| formula | space group | functional | result | measured |
|---|---|---|---|---|
| monoclinic BaMo2TeO9 | - | r²SCAN+rVV10 | density 5.55 g/cm³; energy above competing phases -9 meV/atom; cohesive energy 5.44 eV/atom | - |
| MnP-type IrSi | Pnma, no. 62 | DFT (LDA) | density 13.27 g/cm³; energy above competing phases -36 meV/atom; states at Fermi level 0.37 per eV per atom | density 13.1 g/cm³ |
| KAg3Te2 (potassium silver telluride) | P-1, no. 2 | r²SCAN+rVV10 | density 6.32 g/cm³; cohesive energy 3.01 eV/atom | - |
| Th-Hg compound ThHg3 | P6_3/mmc, no. 194 | DFT-r2SCAN | density 13.92 g/cm³; energy above competing phases -34 meV/atom; cohesive energy 2.14 eV/atom; states at Fermi level 0.52 per eV per atom | ThHg3 (Ni3Sn type, P63/mmc): density 14.39 g/cm³ (calculated from X-ray lattice parameters) |
| NbZn | Fd-3m | DFT-r2SCAN | density 8.33 g/cm³; energy above competing phases 122 meV/atom; cohesive energy 4.02 eV/atom; states at Fermi level 0.40 per eV per atom | - |
| MgPdF6 (magnesium palladium fluoride) | R-3, no. 148 | r²SCAN+rVV10 | density 4.38 g/cm³; energy above competing phases -68 meV/atom; cohesive energy 3.84 eV/atom | density 4.21 g/cm³ (LiSbF6 type, X-ray) |
| La2Ni2Bi | Cmmm | DFT-r2SCAN | density 8.38 g/cm³; energy above competing phases 121 meV/atom; cohesive energy 4.45 eV/atom; states at Fermi level 0.70 per eV per atom | - |
| NaGe2N3 | Cmc21 | r²SCAN+rVV10 | density 4.79 g/cm³; cohesive energy 4.32 eV/atom | - |
| In36RhTe17Se18 | P3m1 | r²SCAN+rVV10 | density 5.70 g/cm³; energy above competing phases 62 meV/atom; cohesive energy 3.16 eV/atom; states at Fermi level 0.12 per eV per atom | - |
| MoTc2B (molybdenum technetium boride) | Cmcm, no. 63 | DFT-r2SCAN | density 10.18 g/cm³; energy above competing phases -35 meV/atom; cohesive energy 6.41 eV/atom; states at Fermi level 0.51 per eV per atom | - |
| Mg4SiS6 | Cc | DFT-r2SCAN | density 2.22 g/cm³; energy above competing phases 44 meV/atom; cohesive energy 4.07 eV/atom | - |
| Sc5TiN6 (scandium titanium nitride) | C2/m, no. 12 | r²SCANh | density 4.52 g/cm³; energy above competing phases 0 meV/atom | - |